| formula | symmetry | case | theory | computed band gap [eV] |
|---|---|---|---|---|
| Zn4SSe3 | I-42m | +2% uniaxial strain parallel to [001] | sX-LDA | 2.4 |